{"formula": "Bi2OCl2F2", "sg": "C2/m, #12", "xc": "r²SCAN+rVV10", "heat of formation [eV atom⁻¹]": -1.84}
{"formula": "SrPdGe2As", "sg": "I4mm, #107", "xc": "r2SCAN meta-GGA", "heat of formation [eV atom⁻¹]": -0.62}
{"formula": "La2BiI", "sg": "R-3m", "xc": "r2SCAN meta-GGA", "heat of formation [eV atom⁻¹]": -1.23}
{"formula": "Rb2Zn3GeAs4", "sg": "C222, #21", "xc": "r²SCAN+rVV10", "heat of formation [eV atom⁻¹]": -0.41}
{"formula": "orthorhombic CeTaO4", "xc": "r2SCAN meta-GGA", "heat of formation [eV atom⁻¹]": -3.48}
{"formula": "RbSnF3", "sg": "P6_3mc, #186", "xc": "r2SCAN meta-GGA", "heat of formation [eV atom⁻¹]": -2.61}
{"formula": "ThRhH6", "sg": "P-6", "xc": "r2SCAN meta-GGA", "heat of formation [eV atom⁻¹]": -0.31}
{"formula": "NbVP", "sg": "Pnma, #62", "xc": "DFT (PBE)", "heat of formation [eV atom⁻¹]": -0.92}
{"formula": "KO", "sg": "Immm, #71", "xc": "DFT (PBE)", "heat of formation [eV atom⁻¹]": -1.05, "experimental value": "K2O2 (Cmce): formation enthalpy = -494.1 kJ/mol, or -1.28 eV/atom (298.15 K)"}
{"formula": "KAgTe", "sg": "Cmme, #67", "xc": "r2SCAN meta-GGA", "heat of formation [eV atom⁻¹]": -0.64}
{"formula": "BaZrN2", "sg": "R-3m, #166", "case": "spin polarization neglected", "xc": "r2SCAN meta-GGA", "heat of formation [eV atom⁻¹]": -1.34}
{"formula": "Tl2SrSnTe4", "sg": "I-42m, #121", "xc": "r²SCAN+rVV10", "heat of formation [eV atom⁻¹]": -0.72}